When the reaction O-[C6H15Si]* + HfCp(NMe2)3 → O-Hf(C5H5)(NMe2)2* + [C6H15Si]NMe2 (HfCp(NMe2)3 = (cyclopentadienyl)tris(dimethylamido)hafnium) at a full inhibitor layer of butyl(dimethylamino)dimethylsilane (bound by SiMe2(nBu)(NMe2) + H* → SiC6H15* + C2H7N; 2.1 per nm²), less one molecule per cell, on a-SiO2 with an OH site density of 4.1 sites/nm² (lateral cell area: 1.45 nm²) is calculated with rev-vdW-DF2//r2SCAN+rVV10 (remark: not checked against measurements; one patch of a glass that a learned potential made; the slab has a lower form), the reaction energy (from the separated reactants to the adsorbed products) is 0.08 eV.
When CCCCHO* → CCCCO* + H* on Mo(110) is calculated with rev-vdW-DF2 (remark: not checked against measurements), the reaction energy (each species adsorbed separately) is 0.35 eV.